Calculated properties

Q: What does hybrid DFT (HSE06) give for Ni substituting for Li in Li2CuO2 (C2/m) (1 in 12) (remark: doubtful)?
A: The theoretical largest spacing between adjacent energy levels near the Fermi level is 1.321 eV.

Task: estimate the r2SCAN+SOC result for a Sn substitutional on Ga (Sn_Ga) in MAX-phase CGaTa2 (1 of 8 replaced).
Answer: mean density of states in a window of roughly ±0.4 eV centred on E_F 0.357 states/eV per atom

Q: What does HSE06+D3(BJ) give for PS2Zr2 (R-3m)?
A: The theoretical band gap E_g is 0.00 eV.

Q: What does DFT (r2SCAN) give for NiPtRh2 (P4/mmm)?
A: The mean density of states in a window of roughly ±0.4 eV centred on E_F is 1.141 states/eV per atom, the spin polarisation of the electronic states near the Fermi level is -34.03 % and the maximum local spin moment is 1.020 Bohr magnetons.

Q: What does HSEsol give for a (010) slab of Ge6Mo2W (Immm) (16.4 Å thick film) (remark: doubtful: it includes the strain energy of another functional's geometry)?
A: The surface energy γ is 2.02 J/m2.

Q: What does DFT (r2SCAN) give for AsInTeZn (R3m)?
A: The a-axis length is 4.321 angstrom and the length of lattice vector c is 21.21 angstrom.

Task: estimate the HSE03 result for ordered Ta0.2Nb0.8 (I4/m).
Answer: mean density of states in a window of roughly ±0.4 eV centred on E_F 1.247 states/eV per atom

Task: estimate the optB88-vdW result for the (100) surface of Zr5Ru (C2/m) (10.2 Å film).
Answer: E_vac − E_F 2.95 eV

Q: What does optPBE-vdW give for a (111) slab of In2NZr6 (Fm-3m) (10.3 Å thick film)?
A: The mean density of states in a window of roughly ±0.2 eV centred on E_F is 1.451 states/eV per atom.

Q: What does DFT (r2SCAN) give for a neutral vacancy on the N sublattice (V_N) in ordered Zr0.5Ti0.5N (I41/amd) (cell size N_atoms = 32)?
A: The average nearest-neighbor outward relaxation at the defect site is 0.050 angstrom and the maximum host-atom displacement is 0.099 angstrom.

Task: estimate the DFT-PBEsol result for a (11-20) slab of HgS3Zn2 (R3m) (5.8 Å thick film).
Answer: E_vac − E_VBM 6.02 eV

Task: estimate the rev-vdW-DF2 result for a two-dimensional (2D) nanosheet of PdPt2Se6 (P-31m) (thickness 1 layer).
Answer: E_vac − E_CBM 4.78 eV

Task: estimate the r2SCAN+D3(BJ)-ATM result for a (100) slab of Zn3Zr2 (P4/mbm) (9.7 Å thick film).
Answer: surface energy γ 2.06 J/m2

Q: What does DFT-PBEsol give for a Si substitutional on Sb (Si_Sb) in Mo5Sb4 (I4/m) (1 of 12 replaced)?
A: The ΔE_sub is -0.68 eV.

Task: estimate the v2-sregTM result for a neutral Sb-on-Al antisite defect (Sb_Al) in Al3Sb3Ti10 (P-62m) (cell size N_atoms = 32).
Answer: mean density of states in a window of roughly ±0.4 eV centred on E_F 0.858 states/eV per atom

Q: What does r2SCAN+SOC give for a neutral vacancy on the Se sublattice (V_Se) (site 2 of 4) in Bi4InSe7 (P-3m1) (cell size N_atoms = 36)?
A: The mean density of states in a window of roughly ±0.4 eV centred on E_F is 0.230 states/eV per atom.